First-principles data

formula; space group; case; method; remark; result
CuInPI; R3m; (11-20) surface, 18.6 Å film; LDA; -; electron affinity 4.3 eV
ordered InTe0.5Se0.5; #160; -; MACE-MPA-0+D3(BJ) (machine-learned potential); -; elastic constant C44 9.84 GPa
CuNi2Co2; #71; (001) surface, 18.6 Å film; PBEsol; -; magnetic moment 0.9 μB per atom
hexagonal graphite (carbon); -; neutral F interstitial, 36-atom cell; rev-vdW-DF2; -; largest shift of a host atom 0.224 Å
SnHfSe4; #164; S-for-Se substitution (next to 3 Hf), 1 in 16; HSE06@PBE; -; "calculated widest gap near the Fermi level 0.998 eV; calculated gap between filled and empty levels 0.998 eV"
ordered MoSe0.5Te1.5; #187; -; HSE06; -; "calculated widest gap near the Fermi level 0.757 eV; calculated gap between filled and empty levels 0.757 eV"
ordered Mg0.4Zn0.6O; #160; As-for-O substitution (site 3 of 5), 1 in 20; PBE; -; "lattice constant a 3.290 Å; lattice constant c 40.69 Å; mean distance from the doped site to its 4 nearest neighbours 2.318 Å; change in volume per atom 3.562 %"
Ba3HfSn2O9; P4/mmm; neutral H interstitial, 30-atom cell, from the pure elements; PBE; doubtful: it includes the strain energy of another functional's geometry; formation energy 1.7 eV